Simulation summary

Pt(111)/a-HfO₂/Pt(111), O atom (bonded to 4 Hf at 2.07 to 2.37 Å; 3.1 Å into the amorphous HfO2 from the electrode's outer plane) in a stack | PBEsol ΔSCF on r²SCAN geometries (remark: atoms' shifts narrowly missed their lab check; one small model of the interface; the stack has a lower, rebuilt form; the shift's zero is unsure by a few tenths of an eV) | O 1s XPS chemical shift referenced to the average binding energy of amorphous HfO₂ sites 3 to 5.5 Å from the metal 0.16 eV | initial-state component of the O 1s BE shift (vs. mean BE 3–5.5 Å from the metal in a-HfO₂) 0.37 eV | O 1s final-state shift vs. the mean BE in a-HfO₂ at 3–5.5 Å from the metal -0.21 eV
amorphous indium zinc oxide with an atomic In:Zn ratio of 1:1, O atom (neighbours Zn at 1.93 Å (which has 4 O), Zn at 1.96 Å (4 O), Zn at 2.01 Å (4 O), In at 2.22 Å (6 O)), pristine, quenched model 3 | r²SCAN ΔSCF (remark: not checked against measurements; a learned potential made the glass) | O 1s XPS binding energy shift vs. the mean over O atoms in the defect-free film -0.15 eV
amorphous InGaZnO4 of low density (5.53 g/cm³), O atom (of a hydroxyl; neighbours Zn at 1.99 Å (which has 4 O), Ga at 2.07 Å (5 O), In at 2.22 Å (3 O); H at 0.970 Å; 0.97 Å from the defect) at interstitial H (charge -1; as a hydroxyl; nearest metals Zn at 2.5 Å, Ga at 2.6 Å, In at 2.7 Å, Zn at 2.8 Å and Ga at 3.0 Å) | HSE06 ΔSCF on r²SCAN geometries (remark: a learned potential made the glass; the structure isn't a minimum in HSE06; metals trap two of the electrons, and in HSE06 such forms are almost never as stable as charge +1; includes a lasting rearrangement of the glass; without the cell's charged background, about 0.2 eV higher per unit of positive charge) | O 1s XPS binding energy shift vs. the mean over O atoms in the defect-free film 2.23 eV
amorphous indium gallium oxide with an atomic In:Ga ratio of 1:2, hydroxyl's O at interstitial H (charge +1) | HSE06 ΔSCF on r²SCAN geometries (remark: a learned potential made the glass; without the cell's charged background, about 0.2 eV higher per unit of positive charge; some sites include a lasting rearrangement of the glass) | mean O 1s core-level binding-energy shift over 8 sites (relative to the O mean in the defect-free film) 1.05 eV | O 1s core-level binding energy shift relative to the O average in the defect-free film (minimum over 8 sites) 0.60 eV | maximum ΔEB(O 1s) over 8 sites, referenced to the mean for O in the defect-free film 1.61 eV
monoclinic HfZrO₄ (HZO) (Pc), complex formed by hydrogen at an interstitial site and yttrium replacing zirconium, polar orthorhombic phase, Hf and Zr in alternate (001) planes, charge 0, atom: O with 1 H at 0.98 Å, 2 Hf at 2.14 to 2.22 Å and 1 Y at 2.41 Å, 1.0 Å from the defect | r²SCAN ΔSCF (remark: such values missed their lab check) | O 1s core-level shift relative to the same site in the perfect crystal 2.37 eV | ΔEB(O 1s) relative to the perfect-crystal O site average 2.15 eV | initial-state O 1s binding-energy shift with respect to the corresponding site in the pristine crystal 1.58 eV | screening contribution to the O 1s binding-energy shift with respect to the corresponding site in the pristine crystal 0.79 eV
HfO₂/GaAs(110), O atom (bonded to 4 Hf at 2.15 to 2.33 Å; 1.8 Å into the amorphous HfO2 from the interface) in a stack | HSE06 ΔSCF (remark: atoms' shifts narrowly missed their lab check; one small model of the interface) | O 1s core-electron binding energy shift (ΔCEBE), with the a-HfO₂ interior average set to zero 0.04 eV
cubic indium oxide, complex formed by interstitial oxygen and hafnium replacing indium, charge +1, on the In site with 6 O at 2.13 to 2.23 Å, atom: O with 1 O at 1.48 Å, 1 Hf at 2.12 Å and 2 In at 2.18 to 2.30 Å, bonded to the defect's own O | PBEsol ΔSCF on r²SCAN geometries (remark: such values missed their lab check) | ΔBE(O 1s) vs. defect-free bulk 2.84 eV
Si(001)/nitrided SiO₂/HfO₂ stack, mean line of the regular O atoms inside the amorphous SiO2 on the channel's lower face in a stack | HSE06 ΔSCF (remark: one small model of the interface; includes this model's interface dipole) | O 1s photoelectron peak shift in binding energy, zeroed at the mean line within the amorphous SiO₂ film on the channel's upper side 0.31 eV
amorphous InGa₃Zn₂O₈ with an amorphous Al₂O₃ overlayer, O atom (bonded to 2 Al at 1.76 to 1.91 Å and 1 In at 2.11 Å; 0.9 Å into the amorphous Al2O3 from the interface) in a stack | PBEsol ΔSCF on HSE06 geometries (remark: atoms' shifts narrowly missed their lab check; one small model of the interface; includes this model's interface dipole) | O 1s core-electron binding energy shift (ΔCEBE), with the a-InGa₃Zn₂O₈ interior average set to zero -0.19 eV | initial-state (IS) term of the O 1s core-level shift (CLS) with the mean line inside the amorphous InGa₃Zn₂O₈ taken as zero -0.75 eV | screening contribution to the O 1s binding energy shift relative to the average in the amorphous InGa₃Zn₂O₈ interior 0.56 eV
amorphous SiO2 on rutile SnO2(101), mean line of the regular O atoms inside the amorphous SiO2 in a stack | HSE06 ΔSCF (remark: one small model of the interface; includes this model's interface dipole) | core-level O 1s binding-energy shift (relative to the mean line inside the rutile SnO2) 1.06 eV
amorphous In-Ga-Zn oxide (In:Ga:Zn = 5:1:3), O atom (of a hydroxyl; neighbours Zn at 1.91 Å (which has 4 O), Zn at 1.97 Å (4 O), Zn at 2.12 Å (5 O); H at 1.007 Å; 1.01 Å from the defect) at interstitial H (charge -1; as a hydroxyl; nearest metals Zn at 2.5 Å, Zn at 2.6 Å, Zn at 2.6 Å, In at 2.9 Å and In at 2.9 Å) | LAK ΔSCF on r²SCAN geometries (remark: a learned potential made the glass; metals trap two of the electrons, and in HSE06 such forms are almost never as stable as charge +1; includes a lasting rearrangement of the glass; without the cell's charged background, about 0.2 eV higher per unit of positive charge) | O 1s XPS binding energy shift vs. the mean over O atoms in the defect-free film 0.99 eV
amorphous indium zinc oxide with an atomic In:Zn ratio of 1:3, O atom (neighbours Zn at 1.90 Å (which has 4 O), Zn at 1.92 Å (4 O), Zn at 2.01 Å (4 O), In at 2.36 Å (6 O); H at 2.27 Å; 2.27 Å from the defect) at interstitial H (charge -1; as H on metal; nearest metals Zn at 1.6 Å, Zn at 1.7 Å, In at 2.7 Å, Zn at 2.7 Å and In at 2.8 Å) | LAK ΔSCF on r²SCAN geometries (remark: not checked against measurements; a learned potential made the glass; usually not the lowest form at this charge; without the cell's charged background, about 0.2 eV higher per unit of positive charge) | O 1s XPS binding energy shift vs. the mean over O atoms in the defect-free film -0.24 eV
amorphous indium zinc oxide with an atomic In:Zn ratio of 2:1, O atom (of a hydroxyl; neighbours In at 2.13 Å (which has 6 O), In at 2.22 Å (6 O); H at 0.991 Å; 0.99 Å from the defect) at interstitial H (charge -1; as a hydroxyl; nearest metals In at 2.6 Å, Zn at 2.7 Å, In at 2.7 Å, In at 2.7 Å and Zn at 2.8 Å) | HSE06 ΔSCF on r²SCAN geometries (remark: a learned potential made the glass; it may ionize in a larger cell; metals trap two of the electrons, and in HSE06 such forms are almost never as stable as charge +1; without the cell's charged background, about 0.2 eV higher per unit of positive charge) | O 1s XPS binding energy shift vs. the mean over O atoms in the defect-free film 0.55 eV
(111) surface of iridium with 25% of its fcc hollows occupied by oxygen in a 2×2 superstructure, O atom (bonded to C; accepting an H bond from O) of intact adsorbed acetylacetone (enol), adsorption density 0.98 nm⁻² | RPBE ΔSCF on r²SCAN+rVV10 geometries (remark: not checked against measurements; a bond of the surface opens) | core-level O 1s binding-energy shift (relative to O bonded to C in gaseous Hacac, after adding the adsorbate-free surface's work function) -1.11 eV
Al₂O₃ on In₀.₅Ga₀.₅As(001) with cation termination, O atom (bonded to 2 Al at 1.73 to 1.83 Å with an angle of 131°; 4.6 Å from the defect's centre; 2.7 Å into the amorphous Al2O3 from the interface) at an As vacancy (charge +3; 1.9 Å into the In0.5Ga0.5As from the interface) in a stack | PBEsol ΔSCF on HSE06 geometries (remark: atoms' shifts narrowly missed their lab check; one small model of the interface; the alloy is an ordered stand-in; includes a wider rearrangement of the stack; a bond of the stack has broken; not converged with the cell's size) | core-level shift (CLS) of O 1s from its mean binding energy inside the pristine (defect-free) amorphous Al₂O₃ -0.79 eV | oxygen 1s chemical shift excluding final-state screening, referred to the average photoemission line inside the amorphous Al₂O₃ film without the defect -0.28 eV
α-cristobalite SiO₂ (101) with silanol number αOH = 4.9 nm⁻² (single silanols), O atom (in a molecule with no bond to the surface; bonded to H and C; donating an H bond to O) of intact adsorbed EtCOOH, adsorption density 0.61 nm⁻² | PBEsol ΔSCF on r²SCAN+rVV10 geometries (remark: not checked against measurements) | core-level O 1s binding-energy shift (relative to O bonded to H and C in gaseous EtCOOH) -0.72 eV
bare W(110), O atom (in C2H4O; bonded to H and C, and to W of the surface) of reacted acetic acid (split into C2H4O (on W) and O (on W)), coverage 0.88 per nm² | r²SCAN ΔSCF on r²SCAN+rVV10 geometries (remark: not checked against measurements; other products may be lower) | O 1s CLS with the bare substrate's work function added, vs. gaseous AcOH (O site bonded to H and C) -2.37 eV | initial-state part of the O 1s shift (relative to O bonded to H and C in gaseous AcOH, after adding the adsorbate-free surface's work function) 1.44 eV | final-state (screening) part of the O 1s shift (relative to O bonded to H and C in gaseous AcOH, after adding the adsorbate-free surface's work function) -3.81 eV
m-phase HfO₂(001) contacted on both sides by Ti₃AlC(001), added O atom (bonded to 6 Ti at 2.02 to 2.11 Å; 2.1 Å into the electrode from the electrode's outer plane) at O on C's site (2.1 Å into the electrode from the electrode's outer plane) in a stack | r²SCAN ΔSCF (remark: atoms' shifts narrowly missed their lab check; one small model of the interface; the stack's own moments are left out; the shift's zero is unsure by a few tenths of an eV; includes this model's interface dipole) | O 1s binding energy minus its mean over atoms 3 to 5.5 Å from the metal in monoclinic HfO₂(001) without the defect 0.68 eV
SiO2 on Si(001) (model 3), O atom (bonded to 2 Si at 1.61 to 1.68 Å with an angle of 134°; 3.3 Å from the defect's centre; 0.8 Å into the amorphous SiO2 from the interface) at a Si dangling bond (backed by three Si) (charge -1; 0.6 Å into the Si from the interface) in a stack | PBEsol ΔSCF on HSE06 geometries (remark: atoms' shifts narrowly missed their lab check; one small model of the interface) | core-level shift (CLS) of O 1s from its mean binding energy inside the pristine (defect-free) amorphous SiO₂ -1.58 eV | oxygen 1s chemical shift excluding final-state screening, referred to the average photoemission line inside the amorphous SiO₂ film without the defect -0.55 eV | total minus initial-state O 1s BE shift, both measured from the mean line inside the amorphous SiO₂ with the defect absent -1.03 eV
amorphous InGaZnO₄ with an amorphous Al₂O₃ overlayer, O atom (bonded to 2 Al at 1.70 to 1.75 Å and 1 In at 2.15 Å; 0.5 Å into the amorphous InGaZnO4 from the interface) in a stack | r²SCAN ΔSCF on HSE06 geometries (remark: atoms' shifts narrowly missed their lab check; one small model of the interface) | O 1s core-electron binding energy shift (ΔCEBE), with the a-InGaZnO₄ interior average set to zero -0.10 eV
hydroxylated α-Al₂O₃(0001) slab carrying 15.3 bridging OH groups per square nanometer of surface, O atom (in C2H6AlO3; bonded to C and O; accepting an H bond from O) of the adsorbed product of the step O-AlMe2* + O3 → O-AlMe(OOOMe)* (earlier: AlMe3 monomer binds at O-H and loses Me as CH4), adsorption density 0.73 nm⁻² | r²SCAN ΔSCF on r²SCAN+rVV10 geometries (remark: not checked against measurements; the product may have lower forms; less sure, as electrons probably drifted into a level that the hole pulls down) | ΔEB(O 1s) relative to O-bound O in O₃ gas -4.19 eV | final-state effect on the oxygen 1s core-level shift from oxygen bonded to another O atom in an isolated O₃ molecule -1.92 eV
amorphous La2O3 on amorphous SiO2, O atom (bonded to 2 Si at 1.63 to 1.71 Å and 2 La at 2.85 to 3.13 Å; 1.2 Å into the amorphous SiO2 from the interface) in a stack | HSE06 ΔSCF (remark: atoms' shifts narrowly missed their lab check; one small model of the interface; includes this model's interface dipole) | O 1s core-electron binding energy shift (ΔCEBE), with the a-La₂O₃ interior average set to zero 3.59 eV
rhombohedral lanthanum aluminate (R3̄c), fluorine replacing oxygen, charge +1, atom: O with 2 Al at 1.82 to 1.89 Å and 4 La at 2.53 to 2.88 Å, 3.8 Å from the defect | r²SCAN ΔSCF (remark: such values missed their lab check) | ΔBE(O 1s) vs. defect-free bulk 0.35 eV | O 1s initial-state CLS vs. defect-free bulk 0.26 eV | final-state term of the O 1s CLS (referenced to the defect-free bulk) 0.09 eV
amorphous InGaZnO_x (In/Ga/Zn molar ratio 1/3/6), O atom (neighbours Zn at 1.91 Å (which has 3 O), Zn at 2.00 Å (5 O), Zn at 2.01 Å (3 O), Zn at 2.14 Å (4 O); 2.72 Å from the defect) at an O vacancy holding two H (charge 0; as two H on metals; the missing O was bonded to 1 In, 1 Ga and 2 Zn; nearest metals Ga at 1.8 Å, Zn at 1.8 Å, Zn at 2.5 Å, In at 2.9 Å and Zn at 3.5 Å) | LAK ΔSCF on r²SCAN geometries (remark: not checked against measurements; a learned potential made the glass; includes a lasting rearrangement of the glass) | O 1s XPS binding energy shift vs. the mean over O atoms in the defect-free film -0.05 eV